Relaxed structures from a DFT study of an In vacancy near the interface of pseudomorphic In0.5Ga0.5As on InP(001)

They can include metastable forms and reference structures, such as a clean host or a free molecule. Learned potentials proposed many of the starting structures, and made any amorphous part.

A periodic cell (As56Ga24In71P40, charge -2, net moment 1 μB), relaxed in r2SCAN:
191
Lattice="11.8138 0 0 0 11.8138 0 0 0 35.5036" pbc="T T T"
As 10.291 1.55 0.792
As 4.381 1.556 0.788
As 1.539 4.327 0.791
As 7.446 4.325 0.787
As 4.383 7.458 0.788
As 10.289 7.463 0.787
As 1.539 10.231 0.787
As 7.448 10.233 0.789
In 5.917 11.803 2.247
Ga 2.958 2.935 2.279
Ga 8.869 2.94 2.276
In 0.007 5.896 2.251
In 5.913 5.888 2.25
Ga 2.959 8.841 2.275
Ga 8.871 8.847 2.278
In 0.009 11.792 2.255
As 1.605 1.448 3.722
As 7.525 1.445 3.719
As 4.312 4.425 3.722
As 10.219 4.43 3.717
As 1.609 7.355 3.725
As 7.521 7.351 3.718
As 4.312 10.334 3.708
As 10.226 10.322 3.731
In 0 2.941 5.204
In 5.919 2.932 5.196
Ga 2.948 5.877 5.218
Ga 8.873 5.892 5.218
In 0.01 8.832 5.226
In 5.913 8.843 5.182
Ga 2.961 11.79 5.207
Ga 8.885 11.803 5.217
As 4.321 1.452 6.642
As 4.323 7.362 6.644
As 7.515 10.313 6.643
As 10.245 1.448 6.673
As 1.606 4.394 6.67
As 7.511 4.418 6.662
As 10.249 7.325 6.696
As 1.587 10.342 6.668
Ga 8.883 2.934 8.15
In 5.902 5.882 8.147
Ga 2.946 8.836 8.112
Ga 8.895 8.859 8.131
In 5.91 11.79 8.12
In 0.1 0.081 8.227
Ga 2.908 2.848 8.175
In 0.006 5.8 8.223
As 7.489 1.465 9.569
As 4.279 4.417 9.562
As 1.602 7.366 9.588
As 7.521 7.373 9.57
As 4.298 10.323 9.56
As 10.225 10.37 9.566
As 10.251 4.293 9.705
As 1.446 1.693 9.76
Ga 2.89 0.08 10.938
In 5.889 2.959 11.022
In 5.907 8.862 11.04
In 11.804 8.868 11.023
Ga 8.934 0.095 11.084
Ga 2.87 5.813 11.106
Ga 8.875 5.87 11.052
As 10.389 1.759 12.194
As 1.366 4.214 12.223
As 4.294 1.469 12.472
As 7.466 4.446 12.503
As 4.288 7.374 12.466
As 10.238 7.361 12.498
As 1.576 10.395 12.455
As 7.511 10.375 12.462
In 11.748 0.16 13.798
Ga 8.925 2.901 13.811
Ga 2.861 3.039 13.791
In 5.901 0.018 13.944
In 0.09 5.804 13.85
Ga 2.929 8.885 13.886
Ga 8.867 8.881 13.895
In 5.881 5.932 13.967
As 1.591 1.533 15.345
As 10.207 4.416 15.35
As 10.231 10.384 15.325
As 7.52 1.529 15.366
As 4.265 4.405 15.366
As 1.58 7.406 15.356
As 7.509 7.434 15.393
As 4.293 10.324 15.386
Ga 2.927 0.029 16.781
Ga 8.857 0.018 16.785
In 5.898 2.973 16.84
In 11.803 2.971 16.839
Ga 2.943 5.925 16.792
Ga 8.873 5.91 16.786
In 11.805 8.895 16.816
In 5.898 8.878 16.876
As 4.358 1.395 18.289
As 10.269 1.394 18.297
As 1.53 4.542 18.296
As 7.443 4.543 18.292
As 4.357 7.296 18.306
As 10.273 7.316 18.281
As 1.532 10.447 18.29
As 7.449 10.455 18.302
In 2.947 2.969 19.842
In 8.854 2.966 19.843
In 2.944 8.877 19.847
In 8.858 8.872 19.846
In 5.899 0.019 19.892
In 11.807 0.011 19.892
In 5.905 5.916 19.897
In 11.808 5.93 19.886
P 1.467 1.509 21.365
P 7.373 1.511 21.369
P 4.433 4.417 21.369
P 10.34 4.424 21.361
P 1.466 7.418 21.369
P 7.375 7.416 21.369
P 4.433 10.327 21.366
P 10.34 10.325 21.37
In 2.949 0.011 22.821
In 8.856 0.009 22.821
In 2.95 5.917 22.82
In 8.858 5.915 22.821
In 5.903 2.963 22.864
In 11.81 2.966 22.856
In 5.903 8.87 22.86
In 11.81 8.87 22.864
P 4.423 1.475 24.333
P 10.33 1.477 24.329
P 1.481 4.444 24.331
P 7.389 4.445 24.333
P 4.423 7.383 24.331
P 10.33 7.382 24.334
P 1.482 10.352 24.333
P 7.388 10.351 24.332
In 5.905 0.004 25.81
In 11.811 0.006 25.808
In 2.951 2.959 25.808
In 8.859 2.958 25.808
In 5.905 5.912 25.809
In 11.812 5.911 25.809
In 2.952 8.865 25.808
In 8.858 8.865 25.809
P 1.476 1.479 27.294
P 7.383 1.478 27.294
P 4.432 4.432 27.294
P 10.339 4.432 27.294
P 1.476 7.385 27.294
P 7.383 7.385 27.294
P 4.432 10.339 27.294
P 10.34 10.339 27.293
In 2.953 0 28.776
In 8.861 0 28.777
In 0 2.953 28.776
In 5.907 2.953 28.775
In 2.954 5.907 28.777
In 8.861 5.907 28.777
In 0 8.861 28.776
In 5.907 8.86 28.776
P 4.428 1.481 30.255
P 10.334 1.482 30.256
P 1.485 4.419 30.256
P 7.392 4.419 30.256
P 4.427 7.388 30.256
P 10.335 7.388 30.256
P 1.485 10.326 30.256
P 7.392 10.326 30.256
In 0.002 5.901 31.724
In 5.909 5.902 31.723
In 0.003 11.81 31.724
In 5.909 11.809 31.723
In 2.955 2.948 31.763
In 8.863 2.949 31.764
In 2.956 8.855 31.764
In 8.863 8.855 31.763
P 1.476 1.446 33.221
P 7.382 1.446 33.22
P 4.441 4.445 33.218
P 10.348 4.444 33.222
P 1.476 7.352 33.22
P 7.382 7.353 33.22
P 4.442 10.351 33.221
P 10.348 10.352 33.219
In 0.005 2.942 34.693
In 5.91 2.944 34.688
In 2.957 5.895 34.74
In 8.864 5.897 34.741
In 0.004 8.851 34.688
In 5.912 8.851 34.691
In 2.958 11.803 34.742
In 8.866 11.805 34.741

A periodic cell (As56Ga24In71P40, charge -1), relaxed in r2SCAN:
191
Lattice="11.8138 0 0 0 11.8138 0 0 0 35.5036" pbc="T T T"
As 4.373 1.571 0.785
As 10.282 1.565 0.79
As 1.531 4.342 0.79
As 7.439 4.336 0.785
As 4.374 7.475 0.786
As 10.281 7.477 0.784
As 1.531 10.244 0.784
As 7.439 10.246 0.786
In 5.907 0.004 2.236
In 0 5.914 2.243
In 5.905 5.903 2.236
In -0.001 11.807 2.243
Ga 2.952 2.953 2.271
Ga 8.861 2.954 2.271
Ga 2.95 8.859 2.269
Ga 8.863 8.862 2.269
As 1.599 1.46 3.715
As 7.511 1.458 3.716
As 4.301 4.449 3.716
As 10.214 4.447 3.715
As 1.599 7.378 3.725
As 7.51 7.367 3.71
As 10.214 10.343 3.725
As 4.303 10.354 3.71
Ga 8.871 0.003 5.209
In -0.001 2.954 5.19
In 5.907 2.953 5.182
Ga 2.942 5.904 5.209
Ga 8.863 5.911 5.205
In 0 8.86 5.217
In 5.906 8.861 5.172
Ga 2.949 11.811 5.205
As 4.315 1.47 6.647
As 7.498 4.438 6.647
As 4.312 7.392 6.643
As 7.501 10.329 6.643
As 10.223 1.479 6.659
As 1.59 4.428 6.658
As 10.235 7.354 6.682
As 1.578 10.366 6.681
In 5.909 -0.001 8.127
Ga 2.925 2.923 8.149
Ga 8.887 2.984 8.149
In 5.904 5.908 8.127
Ga 2.929 8.851 8.128
Ga 8.883 8.871 8.128
In 0.039 0.097 8.213
In 11.774 5.809 8.214
As 7.507 1.474 9.56
As 4.304 4.434 9.56
As 1.593 7.352 9.577
As 7.52 7.376 9.568
As 4.293 10.344 9.567
As 10.219 10.369 9.577
As 1.514 1.653 9.716
As 10.298 4.254 9.717
Ga 2.917 0.067 11.029
In 5.906 2.954 11.018
Ga 8.895 5.842 11.03
In -0.001 8.861 11.015
In 5.906 8.861 11.05
Ga 8.939 0.103 11.097
Ga 2.873 5.804 11.098
As 10.426 1.748 12.187
As 1.385 4.161 12.187
As 4.323 1.477 12.496
As 7.488 4.431 12.496
As 10.243 7.346 12.474
As 4.29 7.36 12.46
As 1.57 10.376 12.473
As 7.522 10.362 12.46
In 11.742 0.142 13.83
Ga 8.943 2.868 13.819
Ga 2.869 3.041 13.819
In 0.072 5.767 13.831
Ga 2.937 8.861 13.905
Ga 8.876 8.862 13.905
In 5.894 5.916 13.965
In 5.918 11.806 13.965
As 1.598 1.517 15.348
As 10.214 4.392 15.349
As 1.577 7.363 15.335
As 10.236 10.36 15.335
As 7.532 1.509 15.372
As 4.28 4.399 15.372
As 7.515 7.416 15.389
As 4.297 10.306 15.389
Ga 2.932 0.012 16.798
In 5.906 2.954 16.848
Ga 2.948 5.911 16.804
Ga 8.88 5.897 16.798
In -0.001 8.862 16.819
Ga 8.865 11.812 16.804
In -0.001 2.954 16.854
In 5.906 8.861 16.887
As 4.364 1.381 18.291
As 10.276 1.38 18.301
As 1.536 4.529 18.301
As 7.449 4.527 18.291
As 4.36 7.283 18.307
As 10.279 7.3 18.285
As 1.534 10.423 18.285
As 7.452 10.439 18.306
In 5.902 0.006 19.904
In 2.954 2.955 19.853
In 8.859 2.953 19.853
In 0 5.915 19.898
In 5.91 5.903 19.904
In 2.949 8.864 19.859
In 8.863 8.858 19.859
In -0.001 11.807 19.899
P 1.471 1.496 21.363
P 7.376 1.501 21.37
P 4.437 4.407 21.37
P 10.342 4.413 21.363
P 1.469 7.408 21.372
P 7.378 7.405 21.369
P 4.435 10.318 21.369
P 10.344 10.314 21.372
In 2.952 0.002 22.829
In 8.859 0.001 22.828
In 2.953 5.907 22.828
In 8.861 5.906 22.829
In -0.001 2.954 22.86
In 5.906 2.954 22.87
In -0.001 8.861 22.872
In 5.906 8.861 22.867
P 4.424 1.47 24.334
P 10.332 1.471 24.33
P 1.481 4.437 24.33
P 7.389 4.439 24.334
P 4.424 7.377 24.332
P 10.33 7.376 24.334
P 1.482 10.346 24.334
P 7.389 10.345 24.332
In 5.906 0 25.813
In 11.813 0.002 25.812
In 2.952 2.954 25.811
In 8.861 2.954 25.811
In 0 5.906 25.812
In 5.906 5.908 25.813
In 2.953 8.861 25.812
In 8.859 8.861 25.812
P 1.474 1.478 27.294
P 7.382 1.477 27.294
P 4.431 4.431 27.294
P 10.338 4.431 27.294
P 1.475 7.383 27.294
P 7.381 7.384 27.295
P 4.431 10.338 27.295
P 10.338 10.338 27.294
In 2.953 0.001 28.776
In 8.86 0.001 28.777
In 0 2.954 28.776
In 5.906 2.954 28.775
In 2.953 5.907 28.777
In 8.86 5.907 28.776
In 0 8.861 28.775
In 5.906 8.861 28.776
P 4.424 1.485 30.255
P 10.331 1.485 30.256
P 1.482 4.423 30.256
P 7.389 4.423 30.255
P 4.424 7.392 30.255
P 10.331 7.392 30.256
P 1.482 10.33 30.256
P 7.389 10.33 30.255
In 0 0.001 31.721
In 5.906 0 31.72
In -0.001 5.906 31.721
In 5.906 5.907 31.72
In 2.953 2.954 31.761
In 8.86 2.954 31.761
In 2.953 8.861 31.76
In 8.86 8.861 31.76
P 1.47 1.455 33.221
P 7.377 1.454 33.218
P 4.436 4.454 33.218
P 10.343 4.452 33.221
P 1.47 7.36 33.218
P 7.377 7.361 33.219
P 4.436 10.361 33.219
P 10.342 10.361 33.218
In 2.953 0 34.735
In 8.86 0.001 34.735
In 0 2.954 34.688
In 5.906 2.954 34.681
In 2.952 5.907 34.735
In 8.86 5.907 34.735
In 0 8.861 34.681
In 5.906 8.861 34.683

A periodic cell (As56Ga24In71P40, charge -1), relaxed in r2SCAN:
191
Lattice="11.8138 0 0 0 11.8138 0 0 0 35.5036" pbc="T T T"
As 4.338 1.593 0.786
As 10.239 1.584 0.796
As 1.495 4.371 0.791
As 7.404 4.355 0.786
As 4.339 7.499 0.795
As 10.249 7.492 0.785
As 1.497 10.265 0.786
As 7.404 10.265 0.793
In 5.862 0.021 2.238
In 11.772 0.012 2.239
In 5.87 5.922 2.237
Ga 2.919 2.989 2.263
Ga 8.81 2.969 2.276
In 11.772 5.933 2.251
Ga 2.913 8.89 2.275
Ga 8.823 8.873 2.265
As 1.552 1.505 3.697
As 7.441 1.491 3.733
As 4.268 4.474 3.728
As 10.154 4.47 3.72
As 1.558 7.407 3.73
As 7.467 7.388 3.715
As 4.254 10.39 3.728
As 10.168 10.36 3.721
Ga 8.797 0.007 5.184
Ga 2.895 0.067 5.193
In 5.846 2.985 5.229
In 11.765 2.984 5.174
Ga 2.918 5.949 5.207
Ga 8.796 5.921 5.214
In 5.857 8.877 5.171
In 11.766 8.884 5.216
As 10.159 1.493 6.622
As 1.538 4.468 6.641
As 1.531 10.432 6.649
As 7.436 10.357 6.648
As 4.216 1.529 6.708
As 7.428 4.475 6.709
As 4.275 7.423 6.668
As 10.177 7.368 6.671
In 5.84 0.026 8.129
Ga 8.796 2.932 8.106
Ga 2.898 8.946 8.087
Ga 8.794 8.855 8.102
In 11.713 0.042 8.15
Ga 2.866 3.055 8.189
In 5.788 5.92 8.223
In 11.804 5.928 8.172
As 1.55 7.51 9.529
As 7.407 1.527 9.588
As 10.224 4.336 9.611
As 7.487 7.381 9.593
As 10.151 10.325 9.563
As 4.232 10.405 9.599
As 1.402 1.602 9.681
As 4.129 4.517 9.718
Ga 8.812 0.021 10.973
In 5.899 8.916 11.042
Ga 2.878 0.066 11.125
In 5.799 3.007 11.085
As 11.772 3.093 11.139
Ga 8.906 5.95 11.11
In 11.716 8.837 11.072
Ga 2.622 6.009 11.208
As 10.279 1.518 12.359
As 7.494 4.442 12.483
As 4.331 7.394 12.458
As 1.576 10.305 12.498
As 7.528 10.373 12.495
As 4.184 1.577 12.581
As 10.438 7.156 12.598
In 1.037 5.201 13.367
Ga 8.959 8.757 13.848
Ga 8.971 3.043 13.919
In 0.051 0.031 13.951
In 5.888 0.049 13.959
In 5.898 5.914 13.967
Ga 2.997 8.823 13.95
Ga 2.7 3.072 14.059
As 10.504 4.521 15.15
As 1.617 7.223 15.226
As 7.595 1.507 15.341
As 10.246 10.287 15.333
As 4.349 4.37 15.427
As 7.564 7.386 15.373
As 4.354 10.293 15.405
As 1.613 1.426 15.518
Ga 9.012 5.846 16.683
In 0.056 8.738 16.738
In 11.773 2.974 16.845
Ga 3.006 5.917 16.802
Ga 8.903 11.785 16.793
In 5.991 2.93 16.877
In 5.968 8.831 16.879
Ga 2.992 11.732 16.875
As 4.416 1.357 18.301
As 10.297 1.355 18.298
As 1.576 4.506 18.28
As 7.56 4.52 18.253
As 4.418 7.268 18.313
As 10.318 7.255 18.258
As 1.554 10.311 18.278
As 7.492 10.422 18.302
In 2.984 2.939 19.838
In 8.912 8.828 19.831
In 8.892 2.927 19.856
In 0.043 5.883 19.879
In 5.98 5.869 19.869
In 2.99 8.813 19.876
In 0.039 11.759 19.861
In 5.943 11.794 19.911
P 1.499 1.462 21.337
P 4.482 4.39 21.347
P 7.407 1.482 21.376
P 10.378 4.392 21.358
P 1.495 7.371 21.379
P 7.419 7.385 21.353
P 4.465 10.294 21.37
P 10.376 10.29 21.358
In 0.031 2.923 22.843
In 2.99 5.875 22.818
In 8.892 5.885 22.818
In 2.976 11.796 22.818
In 8.892 11.789 22.819
In 5.928 2.936 22.864
In 0.026 8.839 22.863
In 5.939 8.834 22.855
P 4.439 1.456 24.329
P 10.354 1.455 24.324
P 1.504 4.413 24.321
P 7.409 4.427 24.327
P 4.446 7.36 24.326
P 10.35 7.361 24.331
P 1.5 10.332 24.328
P 7.409 10.328 24.326
In 2.967 2.937 25.808
In 8.876 2.939 25.801
In 0.019 5.887 25.799
In 5.923 5.893 25.807
In 2.97 8.845 25.802
In 8.875 8.845 25.807
In 0.015 11.8 25.806
In 5.921 11.798 25.802
P 1.48 1.469 27.294
P 7.388 1.47 27.288
P 4.438 4.424 27.292
P 10.346 4.423 27.289
P 1.482 7.375 27.287
P 7.388 7.377 27.293
P 4.438 10.331 27.29
P 10.344 10.331 27.291
In 0.001 2.947 28.771
In 5.909 2.946 28.77
In 2.956 5.901 28.771
In 8.864 5.899 28.771
In 0.003 8.852 28.769
In 5.908 8.854 28.77
In 2.956 11.807 28.772
In 8.861 11.808 28.77
P 4.417 1.487 30.256
P 10.323 1.486 30.254
P 1.475 4.425 30.254
P 7.382 4.424 30.254
P 4.418 7.394 30.254
P 10.325 7.392 30.255
P 1.474 10.331 30.254
P 7.382 10.331 30.254
In 5.895 0.001 31.717
In 11.802 0.002 31.717
In 5.896 5.909 31.717
In 11.803 5.907 31.718
In 2.941 2.957 31.759
In 8.85 2.955 31.757
In 2.943 8.864 31.756
In 8.849 8.861 31.757
P 1.447 1.466 33.222
P 7.357 1.463 33.218
P 4.415 4.466 33.221
P 10.324 4.46 33.221
P 1.451 7.373 33.217
P 7.357 7.371 33.222
P 4.416 10.37 33.221
P 10.322 10.37 33.22
In 2.928 0.013 34.732
In 8.835 0.009 34.733
In 5.882 2.962 34.678
In 11.787 2.963 34.692
In 2.929 5.924 34.733
In 8.837 5.914 34.732
In 5.882 8.87 34.685
In 11.79 8.869 34.68

A periodic cell (As56Ga24In71P40, net moment 1 μB), relaxed in r2SCAN:
191
Lattice="11.8138 0 0 0 11.8138 0 0 0 35.5036" pbc="T T T"
As 4.373 1.575 0.789
As 10.279 1.566 0.798
As 1.532 4.346 0.798
As 7.439 4.337 0.789
As 4.372 7.478 0.795
As 10.28 7.481 0.788
As 1.531 10.245 0.788
As 7.439 10.247 0.795
In 5.905 0.008 2.236
In -0.001 5.921 2.242
In 5.906 5.904 2.235
In 11.812 11.805 2.241
Ga 2.952 2.955 2.272
Ga 8.859 2.957 2.272
Ga 2.948 8.864 2.272
Ga 8.863 8.862 2.272
As 1.596 1.462 3.715
As 7.508 1.461 3.726
As 10.216 4.45 3.716
As 4.303 4.452 3.725
As 1.595 7.386 3.737
As 7.513 7.363 3.717
As 10.216 10.341 3.735
As 4.298 10.363 3.717
Ga 2.941 0.006 5.207
Ga 8.869 0.002 5.209
In -0.001 2.956 5.183
In 5.905 2.956 5.189
Ga 2.943 5.91 5.208
Ga 8.87 5.905 5.206
In 5.906 8.863 5.16
In 11.812 8.865 5.233
As 4.312 7.4 6.64
As 7.5 10.325 6.64
As 4.301 1.478 6.659
As 10.225 1.485 6.661
As 1.589 4.426 6.66
As 7.51 4.433 6.657
As 10.239 7.342 6.696
As 1.572 10.387 6.7
In 5.912 5.92 8.11
Ga 2.932 8.858 8.12
Ga 8.88 8.868 8.119
In 5.9 11.806 8.112
In 0.017 0.109 8.231
Ga 2.937 2.956 8.157
Ga 8.873 2.953 8.154
In 11.798 5.809 8.222
As 7.49 1.46 9.559
As 4.325 4.448 9.557
As 1.602 7.362 9.576
As 7.517 7.384 9.562
As 4.295 10.342 9.563
As 10.212 10.361 9.577
As 1.546 1.647 9.734
As 10.263 4.276 9.72
Ga 2.94 0.047 11.036
In 5.907 2.954 11.019
Ga 8.87 5.865 11.035
In 0 8.862 11.016
In 5.905 8.862 11.04
Ga 8.911 0.077 11.084
Ga 2.905 5.831 11.078
As 10.379 1.725 12.173
As 1.44 4.181 12.173
As 4.341 1.462 12.494
As 7.475 4.442 12.494
As 4.299 7.368 12.465
As 10.24 7.351 12.468
As 1.575 10.37 12.47
As 7.515 10.35 12.465
In 11.756 0.146 13.816
Ga 8.925 2.894 13.813
Ga 2.889 3.006 13.813
In 0.05 5.758 13.816
Ga 2.934 8.858 13.906
Ga 8.878 8.861 13.907
In 5.89 5.92 13.975
In 5.924 11.797 13.977
As 1.597 1.518 15.342
As 10.216 4.383 15.343
As 1.576 7.347 15.316
As 10.239 10.368 15.319
As 7.539 1.508 15.363
As 4.275 4.395 15.362
As 7.518 7.418 15.389
As 4.296 10.299 15.389
Ga 2.933 0.006 16.797
Ga 8.872 0.001 16.805
In 5.906 2.951 16.845
Ga 2.942 5.903 16.804
Ga 8.88 5.898 16.798
In -0.001 8.857 16.806
In 0.001 2.951 16.86
In 5.907 8.859 16.894
As 4.364 1.378 18.282
As 10.28 1.378 18.299
As 1.535 4.526 18.299
As 7.449 4.525 18.282
As 4.358 7.277 18.298
As 10.281 7.3 18.275
As 1.533 10.416 18.273
As 7.456 10.44 18.299
In 5.904 0.004 19.905
In 2.956 2.952 19.856
In 8.858 2.952 19.856
In -0.001 5.916 19.902
In 5.91 5.899 19.905
In 2.949 8.86 19.859
In 8.864 8.858 19.86
In 0.002 11.8 19.901
P 1.471 1.491 21.358
P 7.375 1.5 21.365
P 4.438 4.404 21.366
P 10.342 4.412 21.358
P 1.469 7.407 21.368
P 7.378 7.403 21.362
P 4.435 10.315 21.362
P 10.345 10.311 21.368
In 2.953 0 22.831
In 8.859 -0.001 22.83
In 2.954 5.906 22.83
In 8.86 5.905 22.831
In 0 2.952 22.86
In 5.907 2.952 22.873
In 0 8.859 22.875
In 5.907 8.859 22.867
P 4.424 1.468 24.332
P 10.332 1.47 24.327
P 1.481 4.435 24.326
P 7.389 4.438 24.332
P 4.425 7.376 24.329
P 10.33 7.374 24.332
P 1.483 10.345 24.332
P 7.388 10.343 24.329
In -0.001 0.002 25.813
In 5.907 -0.001 25.814
In 2.952 2.953 25.813
In 8.861 2.953 25.813
In 0 5.904 25.813
In 5.906 5.907 25.814
In 2.954 8.86 25.814
In 8.859 8.86 25.814
P 1.474 1.477 27.294
P 7.382 1.477 27.294
P 4.43 4.431 27.293
P 10.338 4.43 27.294
P 1.474 7.383 27.293
P 7.381 7.384 27.294
P 4.431 10.337 27.294
P 10.338 10.338 27.293
In 2.953 0.001 28.778
In 8.86 0.001 28.778
In 0 2.954 28.777
In 5.906 2.954 28.776
In 2.953 5.907 28.778
In 8.86 5.907 28.777
In 0 8.861 28.777
In 5.906 8.861 28.777
P 4.423 1.486 30.258
P 10.331 1.486 30.257
P 1.481 4.423 30.257
P 7.389 4.423 30.258
P 4.424 7.393 30.257
P 10.331 7.392 30.258
P 1.481 10.331 30.258
P 7.388 10.33 30.257
In 0 0.003 31.721
In 5.906 0.001 31.72
In -0.001 5.907 31.721
In 5.906 5.909 31.72
In 2.952 2.955 31.761
In 8.86 2.955 31.761
In 2.953 8.862 31.76
In 8.859 8.862 31.76
P 1.469 1.458 33.226
P 7.377 1.454 33.222
P 4.435 4.456 33.222
P 10.343 4.453 33.226
P 1.47 7.361 33.222
P 7.376 7.363 33.224
P 4.436 10.361 33.224
P 10.341 10.363 33.222
In 2.953 0.002 34.734
In 8.86 0.002 34.735
In -0.001 2.956 34.691
In 5.906 2.955 34.679
In 2.953 5.908 34.735
In 8.859 5.909 34.734
In -0.001 8.862 34.678
In 5.906 8.862 34.686

A periodic cell (As56Ga24In71P40, charge +1), relaxed in r2SCAN:
191
Lattice="11.8138 0 0 0 11.8138 0 0 0 35.5036" pbc="T T T"
As 4.397 1.57 0.789
As 10.291 1.569 0.786
As 1.546 4.347 0.799
As 7.443 4.336 0.769
As 4.386 7.467 0.772
As 10.294 7.489 0.776
As 1.546 10.241 0.776
As 7.463 10.248 0.783
In 0.022 0.001 2.217
In 5.951 0.014 2.225
Ga 8.862 2.961 2.243
In 0.021 5.942 2.224
In 5.921 5.906 2.213
Ga 2.97 8.852 2.238
Ga 2.966 2.944 2.26
Ga 8.884 8.869 2.26
As 1.619 1.451 3.709
As 7.554 1.464 3.735
As 4.329 4.444 3.708
As 10.195 4.485 3.671
As 1.614 7.402 3.731
As 7.525 7.367 3.701
As 4.345 10.333 3.669
As 10.243 10.354 3.72
In 11.777 2.976 5.084
Ga 2.995 11.758 5.138
Ga 8.93 0.009 5.216
In 5.938 2.963 5.169
Ga 2.969 5.906 5.165
Ga 8.869 5.926 5.189
In 0.026 8.902 5.218
In 5.935 8.859 5.15
As 4.323 1.443 6.588
As 1.572 4.411 6.574
As 4.335 7.378 6.626
As 7.531 10.339 6.632
As 10.33 1.481 6.681
As 7.539 4.428 6.671
As 10.25 7.377 6.669
As 1.612 10.413 6.691
Ga 2.657 2.663 7.982
Ga 2.936 8.842 8.046
In 5.939 0.027 8.068
Ga 8.919 2.924 8.088
In 5.852 5.84 8.11
In 0.031 5.859 8.099
Ga 8.971 8.961 8.102
In 0.568 0.595 8.186
As 4.139 4.261 9.443
As 10.454 10.58 9.409
As 7.517 1.496 9.547
As 1.586 7.389 9.539
As 7.546 7.374 9.503
As 4.351 10.297 9.514
As 10.272 4.381 9.677
Ga 8.947 0.01 10.917
As 11.78 2.835 10.924
In 5.862 2.973 10.939
Ga 2.895 5.811 10.917
In 11.758 8.899 10.918
In 5.947 8.795 11.019
Ga 8.833 5.931 11.055
Ga 3.22 11.468 11.291
As 10.241 1.601 12.437
As 1.39 4.343 12.377
As 4.258 7.31 12.425
As 7.523 10.389 12.421
As 4.296 1.477 12.453
As 7.423 4.457 12.455
As 10.205 7.428 12.453
As 1.523 10.282 12.514
Ga 2.839 2.909 13.882
Ga 8.809 3.024 13.911
In 11.731 5.91 13.941
Ga 2.942 8.791 13.928
Ga 8.829 8.891 13.898
In 11.803 0.061 13.954
In 5.858 5.919 13.972
In 5.914 11.798 13.96
As 4.225 4.383 15.341
As 1.571 1.502 15.435
As 7.493 1.524 15.377
As 10.168 4.42 15.415
As 1.558 7.37 15.384
As 7.479 7.43 15.382
As 4.292 10.287 15.375
As 10.189 10.345 15.364
Ga 8.836 0.012 16.828
Ga 2.917 5.883 16.83
Ga 8.817 5.93 16.84
Ga 2.945 11.79 16.835
In 5.853 2.958 16.869
In 11.772 2.967 16.921
In 5.887 8.859 16.911
In 11.783 8.871 16.872
As 4.345 1.373 18.308
As 10.239 1.379 18.322
As 1.513 4.529 18.329
As 7.402 4.531 18.297
As 4.334 7.272 18.303
As 10.246 7.3 18.307
As 1.518 10.424 18.306
As 7.43 10.444 18.312
In 5.89 0.005 19.932
In 2.933 2.947 19.885
In 8.822 2.964 19.877
In 5.879 5.907 19.93
In 11.785 5.921 19.931
In 2.932 8.852 19.88
In 8.84 8.869 19.885
In 11.795 11.811 19.926
P 1.45 1.494 21.377
P 7.356 1.504 21.381
P 4.415 4.405 21.378
P 10.317 4.412 21.37
P 1.45 7.408 21.381
P 7.355 7.408 21.372
P 4.418 10.312 21.371
P 10.327 10.317 21.38
In 8.845 0.005 22.848
In 2.935 5.907 22.848
In 8.841 5.912 22.846
In 2.939 11.812 22.846
In 5.888 2.957 22.891
In 11.793 2.958 22.879
In 5.89 8.863 22.885
In 11.798 8.865 22.89
P 4.41 1.468 24.338
P 10.319 1.473 24.337
P 1.465 4.437 24.336
P 7.375 4.44 24.338
P 4.41 7.376 24.336
P 10.316 7.377 24.338
P 1.47 10.345 24.34
P 7.376 10.346 24.336
In 5.898 0.003 25.824
In 11.804 0.005 25.823
In 2.941 2.955 25.822
In 8.85 2.958 25.823
In 5.896 5.911 25.824
In 11.802 5.91 25.823
In 2.944 8.862 25.823
In 8.85 8.864 25.823
P 1.468 1.477 27.298
P 7.375 1.478 27.298
P 4.423 4.431 27.296
P 10.33 4.432 27.297
P 1.468 7.384 27.298
P 7.375 7.385 27.297
P 4.425 10.337 27.296
P 10.332 10.339 27.297
In 2.95 0.002 28.779
In 8.858 0.004 28.781
In 5.902 2.957 28.78
In 11.809 2.957 28.778
In 2.949 5.909 28.78
In 8.856 5.911 28.78
In 5.903 8.864 28.779
In 11.811 8.865 28.78
P 4.423 1.484 30.256
P 10.333 1.488 30.258
P 1.48 4.423 30.255
P 7.389 4.424 30.258
P 4.424 7.393 30.256
P 10.33 7.393 30.256
P 1.483 10.332 30.258
P 7.389 10.33 30.255
In 0.007 0.009 31.719
In 5.91 0.002 31.714
In 0.002 5.909 31.715
In 5.91 5.912 31.717
In 2.953 2.954 31.754
In 8.864 2.958 31.758
In 2.958 8.864 31.758
In 8.863 8.864 31.755
P 1.478 1.459 33.229
P 7.383 1.454 33.215
P 4.438 4.452 33.211
P 10.351 4.455 33.222
P 1.476 7.36 33.215
P 7.384 7.364 33.22
P 4.445 10.362 33.219
P 10.35 10.365 33.212
In 2.97 0.004 34.73
In 8.873 0.005 34.719
In 0.01 2.963 34.685
In 5.91 2.955 34.663
In 2.959 5.903 34.718
In 8.871 5.913 34.725
In 0.009 8.867 34.662
In 5.919 8.867 34.676
